[PBEsol] Si4Ge3C [No. 215]: formation energy = 0.20 eV per atom
[SevenNet-0 (machine-learned potential)] MnZn [No. 221]: formation energy = 0.06 eV per atom
[PET-OMat-S (machine-learned potential)] MoSiC2 [No. 160]: formation energy = 0.25 eV per atom
[WC] TaVH [No. 8] (remark: doubtful: it includes the strain energy of another functional's geometry): formation energy = -0.22 eV per atom
[r2SCAN+D3(BJ)] BiSbSeTe2 [No. 12], 2D sheet, 1-layer-thick film: formation energy = -0.21 eV per atom
[PBEsol] Y2ScInF12 [No. 121]: formation energy = -3.64 eV per atom
[PET-OMat-S (machine-learned potential)] MnFeCo6Si8 [No. 146]: formation energy = -0.57 eV per atom
[r2SCAN] K2NaAlP2 [No. 72] (remark: doubtful: it includes the strain energy of another functional's geometry): formation energy = -0.71 eV per atom
[PET-OMAD-S (machine-learned potential)] Pb9Cd3SeS5Te6 [No. 8]: formation energy = -0.42 eV per atom
[rev-vdW-DF2] ordered Hf0.5Ti0.5N [No. 59]: formation energy = -2.02 eV per atom
[PBE] B4Ge [No. 8] (remark: doubtful: it includes the strain energy of another functional's geometry): formation energy = 0.24 eV per atom
[AM05] ordered In0.25Ga0.5Al0.25P0.75Sb0.25 [No. 6]: formation energy = -0.24 eV per atom
[r2SCAN] LaYO3 [P3m1] (remark: doubtful: it includes the strain energy of another functional's geometry): formation energy = -3.79 eV per atom
[PBE+D3(BJ)] ordered In0.5Ga0.5Se [No. 160], 2D sheet, 1-layer-thick film: formation energy = -0.44 eV per atom
[PBEsol] PdNiGeSi [P21/m]: formation energy = -0.51 eV per atom
[PBE] rock-salt tantalum monocarbide [No. 225]: formation energy = -0.64 eV per atom [expt.: formation enthalpy -146.5 kJ/mol (298 K)]
[PBE] TiNbGeSi3 [No. 21] (remark: doubtful: it includes the strain energy of another functional's geometry): formation energy = -0.49 eV per atom
[PET-MAD-S 1.6 (machine-learned potential)] ordered In0.5Al0.5As0.5Sb0.5 [No. 6]: formation energy = -0.32 eV per atom
[PBE] luzonite-type Al0.25Ga0.75As: formation energy = -0.38 eV per atom
[PBEsol] CoPd [No. 187]: formation energy = 0.11 eV per atom
[PBEsol] WC-type niobium mononitride: formation energy = -1.33 eV per atom [expt.: NbN (phase not stated): formation enthalpy -59 kcal/mol (298 K)]
[PBEsol] Fe2Co [No. 69]: formation energy = 0.01 eV per atom
[WC] W2MoSi6 [No. 69] (remark: doubtful: it includes the strain energy of another functional's geometry): formation energy = -0.46 eV per atom
[SevenNet-0 (machine-learned potential)] In2PSb [R3m]: formation energy = -0.12 eV per atom